PBEsol predicts that Al diffusion along the Σ5 (001) twist grain boundary in bcc Mo (remark: the same calculation in r2SCAN missed its lab check) has an Al–V pair migration energy along [310] (Mo sites) of 1.19 eV, an Al–V pair migration energy along [1̄30] (Mo sites) of 1.19 eV, an Em^[310] (Al interstitial/interstitialcy) of 1.62 eV and an Em^[1̄30] (Al interstitial/interstitialcy) of 1.62 eV.